uncovered (0001) face of ruthenium, Ru atom (in C14H17Ru; bonded to 10 C) of the adsorbed product of the step Ru(EtCp)2 → C14H17Ru* + H* (Ru(EtCp)2 dissociates at a C-H bond of an ethyl's CH3), coverage 0.99 per nm² by r2SCAN ΔSCF on r2SCAN+rVV10 geometries (remark: its lab check passed, but had no case like this; the product may have lower forms; a charge-transfer final state, so the main line may lie higher; less sure for a transition metal in a compound) => binding energy E_b of the ruthenium 3d5/2 level with respect to the Fermi energy after calibration to one experimental line 280.44 eV, ruthenium 3d5/2 core-electron binding energy shift (ΔCEBE) from the same level in the substrate 0.44 eV, final-state contribution to the Ru 3d5/2 core-level shift relative to the substrate peak 0.84 eV
bare RuAl(110), surface Ru atom (bonded to 6 Al and 4 Ru, and to Si of the adsorbate; 0.1 Å below the adsorbate-free surface's top heavy atom) beside intact adsorbed SiF4, coverage 1.00 per nm² by PBEsol ΔSCF on r2SCAN+rVV10 geometries (remark: its lab check passed, but had no case like this; partly dissociated, with a bond stretched by over 18%; its calibration, in a metal, may not carry over; at best metastable, as a reacted form is lower) => binding energy E_b of the ruthenium 3d5/2 level with respect to the Fermi energy after calibration to one experimental line 278.76 eV